Calculated properties

GGA-PBEsol gives Al₃Se₂ in R3̄m a calculated band gap of 0.00 eV.

DD-RSH-CAM gives Cu3AgNb4O12 in P1 (at 5 GPa) a calculated band gap of 2.41 eV.